Crystal; Space group; Theory; Remark; Result
Ni5Pt3(111) surface; P2/m, #10; r2SCAN; -; work function 5.00 eV
GaTi15O32; Pm; r2SCAN+U; the magnetic order is undecided; "largest atom-resolved magnetic moment 0.62 Bohr magnetons; magnetization 0.02 T; energetic preference for ferromagnetism over the lowest-lying alternative ordering 0.0 meV per magnetic atom"